First-principles data

α-cristobalite SiO2(101) with 4.9 single silanols per nm², etch step (*O)3Si(NH2) + HF(g) + H2O(g) → (*O)2SiF(NH2) + *OH + H2O(g) (HF breaking the Si-O back bond, with H2O as the proton's relay), 1.63 nm² cell
functional: r2SCAN+rVV10
remark: this method missed its lab check on barriers; a better way to the gas may need less
overall barrier (largest rise from any state to a later one, desorption included): 1.52 eV

nitrogen in-diffusion at Ru(10-10), 1.4 × 10¹⁴ N atoms/cm², migration from the most favorable site no deeper than 2.15 Å to the most favorable one 2.15–4.3 Å deep
functional: BEEF-vdW on rescaled rev-vdW-DF2 geometries
overall barrier (without zero-point energy): 2.15 eV